DFT results

When orthorhombic Ti3CN2 in Immm, #71 is calculated with DFT (r2SCAN), the mean Bader charge (Ti) is 1.84 e, the mean Bader charge (C) is -1.93 e and the mean Bader charge (N) is -1.79 e.
When La6Ga2C in P21/c is calculated with DFT (r2SCAN), the mean Bader charge (La) is 0.94 e, the mean Bader charge (Ga) is -1.83 e and the mean Bader charge (C) is -1.99 e.
When cubic CdRh2S4 in Fd-3m, #227 is calculated with DFT (r2SCAN), the mean Bader charge (Cd) is 0.90 e, the mean Bader charge (Rh) is 0.64 e and the mean Bader charge (S) is -0.54 e.
We ran DFT (r2SCAN) on tetragonal Nb5CrRu4 in P4/mmm, #123 and found that its mean Bader charge (Nb) is 0.99 e, its mean Bader charge (Cr) is -0.29 e and its mean Bader charge (Ru) is -1.16 e.
We ran r2SCAN+rVV10 on monoclinic CsAuSiSe3 in C2/m, #12 and found that its mean Bader charge (Cs) is 0.83 e, its mean Bader charge (Au) is -0.09 e, its mean Bader charge (Si) is 2.22 e and its mean Bader charge (Se) is -0.98 e.
When triclinic C10H4N2S6 in P-1, #2 is calculated with r2SCAN+rVV10, the mean Bader charge (C) is 0.06 e, the mean Bader charge (H) is 0.09 e, the mean Bader charge (N) is -1.22 e and the mean Bader charge (S) is 0.25 e.
When Sr2AgIn4Ga3 in P-4m2 is calculated with DFT (r2SCAN), the mean Bader charge (Sr) is 1.40 e, the mean Bader charge (Ag) is -0.54 e, the mean Bader charge (In) is -0.20 e and the mean Bader charge (Ga) is -0.49 e.
When orthorhombic Y2FeB6 in Pbam, #55 is calculated with DFT (r2SCAN), the mean Bader charge (Y) is 1.73 e, the mean Bader charge (Fe) is 0.34 e and the mean Bader charge (B) is -0.63 e.
When Ti2NiPdAu2Al2 in P-4m2 is calculated with DFT (r2SCAN), the mean Bader charge (Ti) is 1.49 e, the mean Bader charge (Ni) is -0.95 e, the mean Bader charge (Pd) is -1.28 e, the mean Bader charge (Au) is -1.94 e and the mean Bader charge (Al) is 1.56 e.
We ran DFT (r2SCAN) on tetragonal MgZrGa2 in P4/mmm, #123 and found that its mean Bader charge (Mg) is 1.51 e, its mean Bader charge (Zr) is 0.95 e and its mean Bader charge (Ga) is -1.23 e.
When tetragonal Ti3CoRh2 in P4/mmm, #123 is calculated with DFT (r2SCAN), the mean Bader charge (Ti) is 1.40 e, the mean Bader charge (Co) is -1.22 e and the mean Bader charge (Rh) is -1.49 e.
When monoclinic NaLa2AgSe4 in P2/m, #10 is calculated with r2SCAN+rVV10, the mean Bader charge (Na) is 0.85 e, the mean Bader charge (Ag) is 0.41 e, the mean Bader charge (La) is 1.83 e and the mean Bader charge (Se) is -1.23 e.
When monoclinic K5TlMo4O16 in P2/m, #10 is calculated with DFT (r2SCAN), the mean Bader charge (K) is 0.88 e, the mean Bader charge (Tl) is 1.75 e, the mean Bader charge (Mo) is 2.70 e and the mean Bader charge (O) is -1.06 e.
When triclinic C18H32N8O6PtS4 in P-1, #2 is calculated with r2SCAN+rVV10, the mean Bader charge (N) is -1.30 e, the mean Bader charge (H) is 0.16 e, the mean Bader charge (Pt) is 0.25 e, the mean Bader charge (C) is 0.68 e, the mean Bader charge (O) is -1.19 e and the mean Bader charge (S) is -0.05 e.
We ran DFT (r2SCAN) on cubic YFe4Al in F-43m, #216 and found that its mean Bader charge (Y) is 1.48 e, its mean Bader charge (Fe) is -0.45 e and its mean Bader charge (Al) is 0.33 e.
We ran r2SCAN+rVV10 on cubic Sr3BiP in Pm-3m, #221 and found that its mean Bader charge (Sr) is 1.39 e, its mean Bader charge (Bi) is -2.06 e and its mean Bader charge (P) is -2.12 e.